Computed values

According to r²SCAN, GaF3 (space group R-3c) has an E_f of -2.90 eV/atom. In the lab, it shows a formation enthalpy of -1163.2 kJ/mol (298 K).
At the optB86b-vdW level, Nb3S2 (space group I4/mmm, No. 139) shows an E_f of -0.81 eV/atom.
At the r²SCAN level, CO2Zr6 (space group P-31m, No. 162) shows an E_f of -1.52 eV/atom.
At the r2SCAN+U level, Ag2GeNiO4 (space group P2/m, No. 10) shows an E_f of -1.17 eV/atom.
At the r2SCAN+rVV10 level, Ba2HgSe3 (space group Pnma) shows an E_f of -1.71 eV/atom.
According to r²SCAN, chromium (space group Im-3m, No. 229) (ISPIN = 1) has an E_f of 0.26 eV/atom.
According to r²SCAN, calcium selenide (space group F-43m, No. 216) has an E_f of -2.02 eV/atom. Experiment gives CaSe (cubic, Fm-3m) a formation enthalpy of -1.89 eV/atom.
According to r²SCAN, NbRhSi (space group Pnma, No. 62) has an E_f of -0.93 eV/atom.